Computed values

According to optB88-vdW, the Mo_{Ga} (q = 0) defect in Mo₆PtGa intermetallic (Pm3̄) (32-atom supercell) has a density of states N(E) averaged over approximately EF ± 0.4 eV of 0.733 states/eV per atom.
According to r2SCAN+D3(BJ)-ATM, a neutral Ti interstitial in ZrTi2VS8 (P-1) (36-atom cell) has a density of states N(E) averaged over approximately EF ± 0.4 eV of 0.263 states/eV per atom, a spin polarization around the Fermi energy of 67.59 %, a M_tot per cell of 6.99 μ_B and a highest spin magnetic moment among all atomic sites of 1.832 μ_B.
At the DFT-PBEsol level, a neutral Cu vacancy (next to 12 Cu) in AgCu3 (P4/mmm) (32-atom cell) shows a density of states N(E) averaged over approximately EF ± 0.4 eV of 0.293 states/eV per atom.
According to hybrid DFT (HSE06), the tantalum tungsten molybdenum nitride Ta₂WMo₅N₈ (P3m1) has a density of states N(E) averaged over approximately EF ± 0.4 eV of 0.279 states/eV per atom.
According to DFT-PBEsol, the V_{Ta} (q = 0) defect (next to 2 Pd and 12 Ta) in Ta₃Pd₂ intermetallic (I4/mmm) (25-atom supercell) has a density of states N(E) averaged over approximately EF ± 0.4 eV of 0.750 states/eV per atom.
According to HSE03, the Nb_{Mo} (q = 0) defect (next to 8 Mo) in Ti₂NbMo₅ intermetallic (I4/mmm) (32-atom supercell) has a density of states N(E) averaged over approximately EF ± 0.4 eV of 0.949 states/eV per atom.
At the DFT-PBEsol level, the Ru_{La} (q = 0) defect (site 3 of 3) in La₅Ru₂Sn intermetallic (Fmmm) (32-atom supercell) shows a density of states N(E) averaged over approximately EF ± 0.4 eV of 0.863 states/eV per atom.
At the DFT-PBEsol level, the Alᵢ (q = 0) defect in hafnium zirconium aluminum carbide HfZr₃Al₂C₂ (P3m1) (32-atom supercell) shows a density of states N(E) averaged over approximately EF ± 0.4 eV of 0.332 states/eV per atom.
At the OFR2 level, the Ti_{Ga} (q = 0) defect in Ti₂Ga intermetallic (I4/mmm) (27-atom supercell) shows a density of states N(E) averaged over approximately EF ± 0.4 eV of 0.909 states/eV per atom.
According to DFT-PBEsol, the P_{C} defect (site 1 of 2) in Ti₂CN (P1̄) (site fraction 1/6) has a density of states N(E) averaged over approximately EF ± 0.4 eV of 0.340 states/eV per atom.
According to LAK, the V_{Rh} (q = 0) defect in RhPtNiAl₃ intermetallic (P4mm) (24-atom supercell) has a density of states N(E) averaged over approximately EF ± 0.4 eV of 0.405 states/eV per atom.
At the MGGAC level, the V_{Si} (q = 0) defect (site 1 of 4) in titanium niobium silicide Ti₅Nb₅Si₆ (Cm) (48-atom supercell) shows a density of states N(E) averaged over approximately EF ± 0.4 eV of 0.725 states/eV per atom.
At the DFT-PBEsol level, MgPt7Sb2P2 (C2/m) shows a density of states N(E) averaged over approximately EF ± 0.4 eV of 0.386 states/eV per atom.
According to DFT (LDA), the magnesium iridium silicide Mg₂IrSi₂ (P4/mbm) has a density of states N(E) averaged over approximately EF ± 0.4 eV of 0.180 states/eV per atom.
According to DFT (LDA), the Ge_{In} defect (next to 3 Cu and 7 Ni) in Ni₅Cu₃In₄ intermetallic (P2/m) (site fraction 1/8) has a density of states N(E) averaged over approximately EF ± 0.4 eV of 0.510 states/eV per atom.
At the rMGGAC level, Ta3W3C2N4 (P3m1) shows a density of states N(E) averaged over approximately EF ± 0.4 eV of 0.177 states/eV per atom.
At the hybrid DFT (HSE06) level, CaCuAl intermetallic (P31m) shows a density of states N(E) averaged over approximately EF ± 0.4 eV of 0.387 states/eV per atom.
At the r2SCAN+rVV10 level, the Cd_{Hg} defect in SnHgAg₂Se₂Te₂ (Fmm2) (site fraction 1/4) (remark: doubtful: the average over energy may be far from the value at the Fermi level itself, and can even change the other way) shows a density of states N(E) averaged over approximately EF ± 0.4 eV of 0.119 states/eV per atom.
According to hybrid DFT (HSE06), the Fe_{Pt} defect in Pt₂CuAl₂ intermetallic (P4/mbm) (site fraction 1/12) has a density of states N(E) averaged over approximately EF ± 0.4 eV of 0.203 states/eV per atom.
According to TM, the barium gold germanide BaAuGe (P6₃/mmc) has a density of states N(E) averaged over approximately EF ± 0.4 eV of 0.735 states/eV per atom.
At the DFT-PBEsol level, Zr₆CoIn₂ intermetallic (P6̄2m) shows a density of states N(E) averaged over approximately EF ± 0.4 eV of 1.122 states/eV per atom, a G_VRH of 44.65 GPa, an E_Hill of 117.8 GPa, an elastic tensor component C11 of 173.3 GPa, an elastic tensor component C12 of 85.42 GPa and an elastic tensor component C13 of 73.68 GPa.
According to r2SCAN+SOC, Ir₂CuPd intermetallic (F222) has a density of states N(E) averaged over approximately EF ± 0.4 eV of 0.833 states/eV per atom.
At the DFT (r2SCAN) level, the V_{O} (q = 0) defect (5-fold site) in sodium technetium oxide Na₄TcO₅ (I4) (30-atom supercell) shows a density of states N(E) averaged over approximately EF ± 0.4 eV of 0.460 states/eV per atom.
At the r2SCAN+SOC level, Si substituting for Sb in Au5AgSb (P4/mmm) (1 in 4) (remark: doubtful) shows a density of states N(E) averaged over approximately EF ± 0.4 eV of 0.334 states/eV per atom.